First-principles data

GGA-PBE gives Lu2 Os1(101) (space group I4/mcm, no. 140) a surface energy of 1.4 J/m².
r2SCAN meta-GGA gives La1 P1 Pt1(101) (space group I4$_1$md, no. 109) a surface energy of 1.3 J/m².
r2SCAN+rVV10 predicts that Ag1 Sb1 Sr1(001) (space group P4/nmm, no. 129) has a surface energy of 0.5 J/m².
r2SCAN meta-GGA predicts that Cu1 Sb2 Ti5(100) (space group I4/mcm, no. 140) has a surface energy of 1.4 J/m².
r2SCAN meta-GGA predicts that orthorhombic LaGaO$_3$(010) has a surface energy of 1.3 J/m².
r2SCAN meta-GGA gives Li2 Pd1 Sb1(111) (space group Fm$\bar{3}$m, no. 225) (remark: perhaps lowered by a distortion) a surface energy of 0.4 J/m².
GGA-PBE predicts that the (103) surface of CsCu2Se2 (space group I4/mmm) has a surface energy of 0.2 J/m².
r2SCAN meta-GGA gives Al1 Ca6 O2 Sb1(110) (space group P4/mmm, no. 123) a surface energy of 0.8 J/m².
r2SCAN meta-GGA gives La1 Ru1 Sn1(001) (space group P4/nmm, no. 129) a surface energy of 0.4 J/m².
r2SCAN meta-GGA predicts that the (30-31) surface of Ba2PtGe3 (space group P6/mmm) has a surface energy of 0.8 J/m².
r2SCAN meta-GGA predicts that CsCl-type PdCu(210) has a surface energy of 1.9 J/m².
r2SCAN+rVV10 gives Ba1 Ni2 Si2(001) (space group I4/mmm, no. 139) (spin-paired calculation) a surface energy of 1.1 J/m².
r2SCAN meta-GGA predicts that the (001) surface of KRh2B2H (space group P4/mmm) (another cut) has a surface energy of 0.7 J/m².
r2SCAN meta-GGA predicts that N1 O1 Pa1(102) (space group P4/nmm, no. 129) has a surface energy of 0.9 J/m².
r2SCAN meta-GGA predicts that cubic double perovskite Ba$_2$YNbO$_6$(100) has a surface energy of 1.1 J/m².
r2SCAN meta-GGA predicts that K1 N7 P4(001) (space group Pmn2$_1$, no. 31) (remark: may be polar) has a surface energy of 1.6 J/m².